r2SCAN+rVV10 gives AgSc5Te8 [F-43m] (for T = 300 K) a median mean free path of heat-carrying phonons of 69 nm, a κ-weighted median phonon speed of 1.5 km s⁻¹ and a median lifetime of heat-carrying phonons of 28 ps.
r²SCAN gives AlGa2MnS6 [C2/c] (for T = 300 K) a median mean free path of heat-carrying phonons of 120 nm, a κ-weighted median phonon speed of 3.5 km s⁻¹ and a median lifetime of heat-carrying phonons of 26 ps.
r²SCAN predicts that La4O7S3Si2 [I41/amd] (for T = 600 K) has a median mean free path of heat-carrying phonons of 11 nm, a κ-weighted median phonon speed of 2.7 km s⁻¹ and a median lifetime of heat-carrying phonons of 3.0 ps.
r²SCAN predicts that RuO2 [P42/mnm] (at 300 K) has a median mean free path of heat-carrying phonons of 110 nm, a κ-weighted median phonon speed of 4.2 km s⁻¹ and a median lifetime of heat-carrying phonons of 20 ps.
r²SCAN predicts that IrSbTe [P213] (for T = 300 K) has a median mean free path of heat-carrying phonons of 75 nm, a κ-weighted median phonon speed of 2.4 km s⁻¹ and a median lifetime of heat-carrying phonons of 34 ps.
r²SCAN predicts that Cu4HfSe4 [I-42m] (at 300 K) has a median mean free path of heat-carrying phonons of 55 nm, a κ-weighted median phonon speed of 2.0 km s⁻¹ and a median lifetime of heat-carrying phonons of 22 ps.
r2SCAN+U gives CsCrV2O7 [P2/c] (at 300 K) a median mean free path of heat-carrying phonons of 14 nm, a κ-weighted median phonon speed of 2.2 km s⁻¹ and a median lifetime of heat-carrying phonons of 8.2 ps.
r²SCAN predicts that MgO4Ru [P2/c] (for T = 300 K) has a median mean free path of heat-carrying phonons of 24 nm, a κ-weighted median phonon speed of 3.4 km s⁻¹ and a median lifetime of heat-carrying phonons of 6.4 ps.
r2SCAN+rVV10 predicts that alpha-manganese monotelluride [P63/mmc] (for T = 300 K) has a median mean free path of heat-carrying phonons of 6.7 nm, a κ-weighted median phonon speed of 1.9 km s⁻¹ and a median lifetime of heat-carrying phonons of 3.2 ps.
r²SCAN predicts that BClMg2N2 [Pbca] (for T = 300 K) has a median mean free path of heat-carrying phonons of 22 nm, a κ-weighted median phonon speed of 3.4 km s⁻¹ and a median lifetime of heat-carrying phonons of 6.3 ps.
r²SCAN predicts that LaO6RuSr2 [P21/c] (for T = 300 K) has a median mean free path of heat-carrying phonons of 21 nm, a κ-weighted median phonon speed of 2.7 km s⁻¹ and a median lifetime of heat-carrying phonons of 5.4 ps.
r²SCAN predicts that AlGa2InO6 [C2/c] (for T = 300 K) has a median mean free path of heat-carrying phonons of 120 nm, a κ-weighted median phonon speed of 3.6 km s⁻¹ and a median lifetime of heat-carrying phonons of 26 ps.
r²SCAN gives clinopyroxene calcium magnesium disilicate (for T = 600 K) a median mean free path of heat-carrying phonons of 7.0 nm, a κ-weighted median phonon speed of 3.9 km s⁻¹ and a median lifetime of heat-carrying phonons of 1.9 ps.
r2SCAN+U gives CoO6Sr3Y [R-3c] (for T = 600 K) a median mean free path of heat-carrying phonons of 15 nm, a κ-weighted median phonon speed of 3.3 km s⁻¹ and a median lifetime of heat-carrying phonons of 3.5 ps.
r²SCAN predicts that CuO14S2Te2Tm2 [P-1] (for T = 300 K) has a median mean free path of heat-carrying phonons of 18 nm, a κ-weighted median phonon speed of 2.3 km s⁻¹ and a median lifetime of heat-carrying phonons of 6.8 ps.
r²SCAN predicts that BaN8OSi6 [Imm2] (for T = 300 K) has a median mean free path of heat-carrying phonons of 23 nm, a κ-weighted median phonon speed of 3.8 km s⁻¹ and a median lifetime of heat-carrying phonons of 6.1 ps.